## orthorhombic K2TlPO4 (Imm2), -0.75% biaxial strain in the (001) plane
HSE results
theoretical E_gap: 5.05 eV

## tetragonal MgScAlTe4 (I-4), -0.5% uniaxial strain along [110]
GLLB-SC results
CBM effective mass: 0.56 m₀

## calcite-type indium borate, +2% uniaxial strain along [1-100], other dimensions held
r²SCAN results
nearest-neighbor distance averaged over all atoms: 1.543 Å
distance from indium to the closest atom in its first coordination shell: 2.179 Å
maximum first-shell bond length around indium: 2.207 Å

## tetragonal MgAl2Se2S2 (P-4)
rSCAN results
theoretical E_gap: 3.50 eV